{"compound": "CaRbCl₃", "space_group": "P4/mbm, no. 127", "system": "(100) slab, 11.1 Å film", "method": "r2SCAN+D4", "E_vac − E_CBM [eV]": 1.84}
{"compound": "PdTe₄", "space_group": "Pmna, no. 53", "method": "r2SCAN+D3(BJ)", "lattice constant a [Å]": 7.352, "lattice parameter b [Å]": 7.000, "cell parameter along the c axis [Å]": 5.436}
{"compound": "Sc₂GeSe₄", "space_group": "R3m, no. 160", "system": "V_Se⁰ defect (site 4 of 4), 28-atom cell, from the pure elements", "method": "N12", "remark": "doubtful: it includes the strain energy of another functional's geometry", "E_f [eV]": 3.38}
{"compound": "InBi₂SbSTe₅", "space_group": "Pm, no. 6", "method": "mBEEF", "remark": "doubtful: it includes the strain energy of another functional's geometry", "formation energy per atom [eV/atom]": -0.20}